Simulation summary

PtAl4Sn [P4/mmm] by HSE06 => V/N 20 Å3/atom
Mo2CoP [Amm2] by HSE06 => electronic density of states near the Fermi level (within about 0.2 eV) 0.140 states/eV per atom
Mg4IrCuIn2 [P-6m2] by HSE06 => calculated band gap 0.0 eV
LaV2Si2C [P4/mmm], same cell size and shape as LaMo2Si2C by r2SCAN => mean nearest-neighbour (NN) spacing 2.360 Å, ⟨dNN⟩ (V site, 2-fold coordination) 2.118 Å
Na3LiSr2O4 [Cm] by HSE06+BSE => 589 nm refractive index with excitonic contributions included 1.952
HgMgZn2SeTe3 [Pm] by LDA (remark: doubtful: it includes the strain energy of another functional's geometry) => ΔE_mix vs. Amm2 HgZn3SeTe3 and Amm2 HgMg3SeTe3 18.17 meV per atom
Ga3BNAs3 [Amm2] by optB86b-vdW => calculated band gap 0.0 eV
YRhTe [F-43m] by SCAN+rVV10 => calculated band gap 0.3 eV
MgZnSeS [P1], under biaxial strain of +2.4% in the (001) plane by r2SCAN (remark: without LO-TO splitting) => highest Γ-point phonon frequency 342 1/cm
CdZn3Se4 [P-4m2], under biaxial strain of -0.75% in the (110) plane by HSE06 => lattice constant a 4.099 Å, unit-cell parameter c 11.61 Å, D_calc 5.317 g/cc, mean nearest-neighbour (NN) spacing 2.492 Å, min. Se–1NN distance 2.471 Å, maximum first-shell Se–neighbour separation r_max 2.629 Å
InGa4P5 [I-4m2] by PBEsol => ΔEf -0.4 eV per atom
columbite titania, shear strain of +3.6% between the [001] and [100] directions by HISS => calculated direct gap Eg,dir 5.003 eV; vs experiment: unstrained TiO2 (anatase, I41/amd): smallest direct gap = 3.5 eV
InAl5N6 [P31m] by PET-OMAD-S (machine-learned potential) => ΔEf -1.2 eV per atom
YCO [C2/m], same cell size and shape as LaCO by HSE06 => calculated band gap 4.8 eV
ZnGa2SiAs4 [I-42m], under biaxial strain of -2% in the (100) plane by HSE06 (remark: without LO-TO splitting) => highest Γ-point phonon frequency 406 1/cm
MgBeGe2P4 [I-4] by PET-OMAD-S (machine-learned potential) => Hill-averaged shear modulus GH 39.11 GPa, E_VRH 100.3 GPa, elastic stiffness coefficient c11 111.0 GPa, elastic stiffness coefficient c12 58.50 GPa, elastic stiffness coefficient c13 59.08 GPa, elastic stiffness coefficient c33 116.0 GPa
Mg2CdZn3Se6 [P3m1] by HLE17 => electron effective mass m* 0.19 m_0
Ir5Al3 [Cmmm], same cell size and shape as Pt5Al3 by HSE06 => calculated band gap 0.0 eV
Nb4TaCN4 [P-6m2] by r2SCAN => phonon-limited basal-plane resistivity at 300 K 17.40 μΩ-cm, phonon-induced electrical resistivity in the c direction at 300 K 81.03 μΩ-cm, electron-phonon coupling strength λ 0.225, mean free path of electrons at 300 K 9.633 nm
CaZn2GaAl [I-4m2] by PBEsol+D3(BJ) => ΔEf -0.3 eV per atom
In6GaSbAs6 [R3m] by r2SCAN => D_calc 5.524 g/cc, mean nearest-neighbour (NN) spacing 2.619 Å, lattice constant a 4.323 Å, unit-cell parameter c 74.10 Å, ⟨dNN⟩ (Sb site, 4-fold coordination) 2.697 Å
TiGeO4 [I-4m2], under biaxial strain of +1.2% in the (001) plane by PBEsol (remark: doubtful) => κL (⊥ c, 300 K) 21.40 W/(m·K), average lattice thermal conductivity of the isotopically pure crystal at 300 K 19.93 W/(m·K)
In5GaP5As [P3m1], under biaxial strain of -2% in the (11-20) plane by r2SCAN => elastic strain energy 8.793 meV per atom, avg. in-plane stress (+ = tension) -2.819 GPa
ZnAgAsO4 [Cmcm] by HSE06 => V/N 12 Å3/atom